Simulation summary

metal-ferroelectric-metal stack of (001)-oriented Pca2_1 Hf$_{0.5}$Zr$_{0.5}$O$_{2}$ and Si-terminated CoSi$_{2}$(001) at zero bias, 16 cation planes thick, ordered alloy, fluorite-type CoSi2 strained to fit the film, abrupt single-domain model, polarization counted from cubic fluorite, planes counted from the interface that the polarization points away from by r2SCAN+rVV10 (remark: not checked against measurements; the electrode is strained by up to 5.1%) => cation–anion polar displacement along the film normal in cation plane 8 0.29 angstrom, cation–anion polar displacement along the film normal in cation plane 9 0.29 angstrom, cation–anion polar displacement along the film normal in cation plane 10 0.29 angstrom, cation–anion polar displacement along the film normal in cation plane 11 0.29 angstrom, cation–anion polar displacement along the film normal in cation plane 12 0.29 angstrom, cation–anion polar displacement along the film normal in cation plane 13 0.29 angstrom